Ag3In(AsO4)2 in C2/m by r2SCAN → shear modulus G 18.7 GPa, Young's modulus (Y) 52.7 GPa, Poisson's coefficient ν 0.41, ρ 6.31 g/cc, bulk modulus under hydrostatic loading 96.4 GPa, elastic anisotropy (universal index) 3.8
monoclinic Sr3In2Ga2 in C2/m by r2SCAN → shear modulus G 24.8 GPa, Young's modulus (Y) 60.6 GPa, Poisson's coefficient ν 0.22, ρ 4.82 g/cc, bulk modulus under hydrostatic loading 35.8 GPa, elastic anisotropy (universal index) 0.67
rhombohedral B6Sb in R-3m by r2SCAN → shear modulus G 146 GPa, Young's modulus (Y) 340 GPa, Poisson's coefficient ν 0.16, ρ 4.29 g/cc, bulk modulus under hydrostatic loading 166 GPa, elastic anisotropy (universal index) 0.06
SrNiAs in P63/mmc by r2SCAN → shear modulus G 39.5 GPa, Young's modulus (Y) 101 GPa, Poisson's coefficient ν 0.27, ρ 5.69 g/cc, bulk modulus under hydrostatic loading 72.7 GPa, elastic anisotropy (universal index) 0.14
hexagonal Sc3Ru3Sn2Si in P-62m by r2SCAN → shear modulus G 65.4 GPa, Young's modulus (Y) 169 GPa, Poisson's coefficient ν 0.29, ρ 7.42 g/cc, bulk modulus under hydrostatic loading 133 GPa, elastic anisotropy (universal index) 0.51
monoclinic Ca2Ni5B4 in C2/m by r2SCAN → shear modulus G 70.8 GPa, Young's modulus (Y) 181 GPa, Poisson's coefficient ν 0.28, ρ 5.28 g/cc, bulk modulus under hydrostatic loading 138 GPa, elastic anisotropy (universal index) 0.84
triclinic AlTiW2O8 in P-1 by r2SCAN+U → shear modulus G 97.4 GPa, Young's modulus (Y) 256 GPa, Poisson's coefficient ν 0.32, ρ 7.53 g/cc, bulk modulus under hydrostatic loading 231 GPa, elastic anisotropy (universal index) 0.82
NiZn13 in C2/m by r2SCAN → shear modulus G 41.9 GPa, Young's modulus (Y) 110 GPa, Poisson's coefficient ν 0.32, ρ 7.78 g/cc, bulk modulus under hydrostatic loading 101 GPa, elastic anisotropy (universal index) 0.57
rhombohedral Mg4Pd3 in R-3 by r2SCAN → shear modulus G 32.7 GPa, Young's modulus (Y) 87.4 GPa, Poisson's coefficient ν 0.34, ρ 6.04 g/cc, bulk modulus under hydrostatic loading 90.4 GPa, elastic anisotropy (universal index) 2.9
rhombohedral BiCrSe2 in R-3m by r2SCAN+rVV10 → shear modulus G 20.2 GPa, Young's modulus (Y) 55.2 GPa, Poisson's coefficient ν 0.36, ρ 7.14 g/cc, bulk modulus under hydrostatic loading 65.3 GPa, elastic anisotropy (universal index) 7.1
rhombohedral MgGa2TiO6 in R3 by r2SCAN → shear modulus G 89.7 GPa, Young's modulus (Y) 235 GPa, Poisson's coefficient ν 0.31, ρ 5.15 g/cc, bulk modulus under hydrostatic loading 204 GPa, elastic anisotropy (universal index) 0.43
spinel manganese thiochromite in Fd-3m by r2SCAN → shear modulus G 37.0 GPa, Young's modulus (Y) 97.4 GPa, Poisson's coefficient ν 0.32, ρ 3.70 g/cc, bulk modulus under hydrostatic loading 88.2 GPa, elastic anisotropy (universal index) 0.31
V9Mn2 in C2/m by r2SCAN → shear modulus G 54.4 GPa, Young's modulus (Y) 151 GPa, Poisson's coefficient ν 0.38, ρ 6.81 g/cc, bulk modulus under hydrostatic loading 214 GPa, elastic anisotropy (universal index) 1.6
Sc2Ga2Te in R-3m by r2SCAN → shear modulus G 51.3 GPa, Young's modulus (Y) 126 GPa, Poisson's coefficient ν 0.22, ρ 5.55 g/cc, bulk modulus under hydrostatic loading 74.6 GPa, elastic anisotropy (universal index) 0.53
Ti3Te5 in P-1 by r2SCAN+rVV10 → shear modulus G 33.1 GPa, Young's modulus (Y) 80.3 GPa, Poisson's coefficient ν 0.21, ρ 6.26 g/cc, bulk modulus under hydrostatic loading 46.3 GPa, elastic anisotropy (universal index) 0.34
C32H32N2 in P-1 by r2SCAN+rVV10 → shear modulus G 4.3 GPa, Young's modulus (Y) 11.6 GPa, Poisson's coefficient ν 0.36, ρ 1.33 g/cc, bulk modulus under hydrostatic loading 13.3 GPa, elastic anisotropy (universal index) 2.8